Calculated properties

According to LAK on r2SCAN geometries, a Ga atom (bonded to 4 O; 3.95 Å from the defect) at an O vacancy (charge +2; the missing O was bonded to 1 In, 2 Ga and 1 Zn; nearest metals Ga at 2.1 Å, In at 2.2 Å, Ga at 2.3 Å, Zn at 2.4 Å and Ga at 3.6 Å) in InGaZnO4 (amorphous, quench rate = 270 K/ps) (remark: such values missed their lab check; a learned potential made the glass) has a quadrupole coupling C_Q of ⁷¹Ga of -9.9 MHz.